Calculated properties

Within r2SCAN, Ag4TiS4 (I-42m) is found to have a Tr(ε∞)/3 of 7.08.

Within r2SCAN, orthorhombic YCd3 (#63) is found to have an electron-phonon coupling strength of 0.35, a percentage of the electron-phonon coupling constant λ from the three lowest branches of 24 %, a superconducting Tc of 0.00 K, an anisotropic superconducting transition temperature of 0.00 K, an electronic specific heat coefficient γ including electron-phonon enhancement of 5.5 mJ/(K² mol of formula units) and a Fermi-level density of states g(EF) summed over spin of 0.43 per eV per atom.